First-principles data

## amorphous-phase InGaZnO4, O atom (bonded to 2 In and 1 Ga; 3.82 Å from the defect) at interstitial H (charge -1; as H on metal; nearest metals Zn at 1.6 Å, Zn at 1.7 Å, Ga at 2.5 Å, Ga at 2.8 Å and In at 3.5 Å)
LAK on r²SCAN geometries results
remark: such values missed their lab check; a learned potential made the glass; usually not the lowest form at this charge; includes a lasting rearrangement of the glass
quadrupole coupling C_Q of ¹⁷O: 5.15 MHz

## gas-phase reaction IrCp(CO)(NCMe) → IrCp(CO) + MeCN, NCMe: acetonitrile
PBE0-D3(BJ) results
Ir-N distance to the leaving ligand in the reactant: 1.947 Å
total Wiberg-Mayer bond order to the leaving ligand: 0.60
relaxed force constant of the bond that breaks: 267 N/m
Bader charge on the leaving ligand in the reactant: -0.05 e
electronic dissociation energy to unrelaxed fragments: 187 kJ/mol

## the gas-phase reaction SbH3 + NH3 → SbH2(NH2) + H2
PBE0-D3(BJ) results
remark: not checked against measurements; the barrier from the reactants' complex may be much higher
activation enthalpy at 298 K (one step, from separated reactants): 169.2 kJ/mol
activation entropy at 298 K and 1 bar (one step, from separated reactants): -133 J/(mol K)

## Al-terminated θ-CuAl2(001) surface with one Al atom at 2.3 Å depth replaced by In
rev-vdW-DF2 results
height of In above the clean surface's top atoms: -2.29 Å
displacement of In from the lattice site: 0.08 Å
distance from In to the nearest Cu: 2.65 Å
distance from In to the nearest Al: 2.76 Å
Bader charge of In: -0.20 e
largest displacement of a host atom: 0.15 Å

## third transition state in the aqueous cleavage of the Si-Si bond of SiH2(OH)-SiH3 (a cluster model of silicon) by HF, 3 further explicit waters, etchant at 1 mol/L, associative path; at this point: 3 H transfers
B3LYP-D4/C-PCM results
Si-Si distance (bond to the leaving group): 4.103 Å
magnitude of the imaginary frequency: 511 cm-1

## 3C-SiC (space group F-43m), La on Si's site, charge -1, no free-carrier scattering, 1e20 defects/cm³
HSE06 (partly with r²SCAN force constants) + T-matrix and Boltzmann transport results
remark: the same calculation in r2SCAN missed its lab check on dopants that give free carriers; the defect's scattering is probably a little low; may not be converged in the phonon mesh; from a small supercell, whose images affect the defect strongly
lattice thermal conductivity at 200 K: 204 W/(m K)
lattice thermal conductivity at 400 K: 147 W/(m K)
lattice thermal conductivity at 600 K: 113 W/(m K)

## WCl5 on amorphous Al2O3 with 7.2 OH/nm², molecular adsorbate, areal density 0.90 nm⁻²
rev-vdW-DF2//r²SCAN+rVV10 results
remark: not checked against measurements; one small patch, and a learned potential made the glass; the surface is metastable, as it has a lower form
adsorption energy (negative if bound): -1.86 eV

## C2H8N2 molecule in water, singlet; ligand, in any protonation state: ethylenediamine
B3LYP-D4/C-PCM with 12 explicit outer waters results
remark: a structure keeps a stray imaginary mode
mean number of hydrogen bonds donated to the outer waters: 0.7
mean number of hydrogen bonds accepted from the outer waters: 2

## amorphous phase of In-Ga-Zn-O with 1:2:1 cation stoichiometry, Ga atom (bonded to 4 O; 3.49 Å from the defect) at an O vacancy holding two H (charge +2; as one H on metal and a hydroxyl; the missing O was bonded to 2 In, 1 Ga and 1 Zn; nearest metals Zn at 2.0 Å, Ga at 2.1 Å, In at 2.5 Å, In at 2.9 Å and Ga at 3.2 Å)
LAK on r²SCAN geometries results
remark: such values missed their lab check; a learned potential made the glass
quadrupole coupling C_Q of ⁷¹Ga: 12.9 MHz

## gas-phase EI fragmentation pathway GeHFCl2 + e⁻ → GeFCl2 + H⁺ + 2e⁻
r²SCAN-D4//ωB97X-D3(BJ) results
remark: not checked against measurements
thermochemical threshold energy at 0 K: 16.85 eV

## IrAl (space group Pm-3m), free-standing 1.48 nm thick (110) film, 7 atomic layers, 300 K, current along [1-10]
RPBE on rescaled r²SCAN geometries results
remark: not checked against measurements
ballistic conductance per width: 6.67 G₀/nm
ballistic conductance per cross-sectional area: 0.344 ×10¹⁵ S/m²
ratio to the bulk's ballistic conductance per area: 1.07
ratio to the bulk's conductivity (at the same constant relaxation time): 0.969

## single Cu adatom on a free-standing pristine 1T-HfS2 monolayer
rev-vdW-DF2 on r²SCAN+rVV10 geometries results
remark: not checked against measurements; may not be converged
barrier to pass through the sheet from where it lands: 2.46 eV

## gas-phase dissociative electron attachment e⁻ + MoCpMe(CO) → MoCp(CO)⁻ + CH3
r²SCAN-D4//ωB97X-D3(BJ) results
remark: not checked against measurements; a ground state's spin is unsure
thermochemical threshold energy at 0 K: 1.47 eV

## NH2* → NH* + H* on Al/Co-terminated CoAl(110)
harmonic transition-state theory on RPBE//rev-vdW-DF2 results
log10 of the forward rate constant in s⁻¹ (200 °C): 7.7
log10 of the forward rate constant in s⁻¹ (300 °C): 8.7
log10 of the forward rate constant in s⁻¹ (400 °C): 9.3
log10 of the backward rate constant in s⁻¹ (300 °C, per site at unit coverages): 3.4

## reaction Ti(N(CH3)2)3(Cp)* → Ti(cyclo[CCHCHCHCH])(N(CH3)2)3* + H* on N/Ti-terminated TiN(100)
optB88-vdW//rev-vdW-DF2 results
remark: this method puts whole depositions too far uphill
reaction energy (each species adsorbed separately): -0.87 eV

## Si0.5Ge0.5(100)-2×1 with one H saturating the dangling bond of each dimer atom, etch step (*Si)2Si(OH)2 + H2O(g) → (*Si)Si(OH)3 + *SiH (H2O breaking the Si-Si back bond; once the site has reacted with 1 H2O), 1.22 nm² surface cell, reaction at Si breaking its 2.36 Å bond, initial-state bond distances 1.64 Å (O), 1.65 Å (O), 2.36 Å (Si) and 2.36 Å (Si)
HSE06-D3(BJ)//r²SCAN+rVV10 with a CCSD(T) cluster correction results
remark: r2SCAN+rVV10 missed its lab check on barriers; one random arrangement of the alloy
activation barrier (from the adsorbed state): 1.42 eV
transition-state energy (relative to the separated reactants): 0.94 eV
reverse barrier: 1.87 eV

## vacancy-compensated Na-doped zinc-blende Zn0.67Mg0.33O (4.17% of cation sites substituted, 2.08% of O sites vacant), unstressed, disorder represented by a single Zn30Mg16Na2O47 quasirandom cell
r²SCAN+rVV10 results
effective coordination number of Zn: 3.9
mean bond length of Zn: 1.963 Å
effective coordination number of Mg: 4.0
mean bond length of Mg: 1.960 Å
effective coordination number of Na: 3.5
mean bond length of Na: 2.179 Å

## gaseous ZnCl(hmds)⁻, doublet, anion of: (bis(trimethylsilyl)amido)chlorozinc
ωB97X-D3(BJ) results
zero-point energy: 6.255 eV

## Si(100)-(2×1), with one H on each dimer atom, reaction Si-H* + MoOF4 → Si-(MoOF4·H)*, 1.18 nm² cell
rev-vdW-DF2//r²SCAN+rVV10 results
remark: not checked against measurements
reaction energy (from the separated reactants to the adsorbed products): 0.08 eV

## wurtzite GaN with Sc on 12.5% of the cation sites, stress-free, one quasi-random Ga42Sc6N48 cell
DFT-PBEsol results
remark: the same calculation in r2SCAN+rVV10 missed its lab check
optical permittivity perpendicular to c: 6.01
optical permittivity along c: 6.20

## Al(N(CH3)2)2I on Al-terminated Al3Ta(110)
RPBE//rev-vdW-DF2 results
remark: the same calculation in rev-vdW-DF2 missed its lab check on binding energies
harmonic free energy of adsorption at 10 Pa (200 °C): 0.06 eV
harmonic free energy of adsorption at 10 Pa (300 °C): 0.38 eV
harmonic free energy of adsorption at 10 Pa (400 °C): 0.71 eV

## interstitially incorporated O2 molecule in amorphous indium-zinc oxide (In:Zn molar ratio of 1:2), Fermi level at the CBM, referenced to gas-phase O2
DFT (r2SCAN) results
remark: a learned potential made the glass; not checked against measurements, and a related check on crystals missed; without dispersion
standard deviation over sites beside voids of the formation energy (charge 0): 0.28 eV
standard deviation over sites beside voids of the formation energy (charge -1): 0.31 eV
standard deviation over sites beside voids of the formation energy (charge -2): 0.31 eV

## Al3Sc (scandium trialuminide) (space group Pm-3m), antiphase boundary with (111) as its boundary plane, 1/2[1-10] translation across the fault plane
RPBE on r²SCAN geometries results
remark: the same calculation in r2SCAN missed its lab check
fault energy: 487 mJ/m²

## oxygen vacancy in amorphous In–Ga–Zn–O (In:Ga:Zn = 1:1:4), sample size 24 (sites that can act as electron traps), Fermi level at E_C
HSE06 (relaxed in HSE06) results
remark: a learned potential made the glass; not checked against measurements
share of sites whose stable charge is 0: 54 %
share of sites whose stable charge is +2: 46 %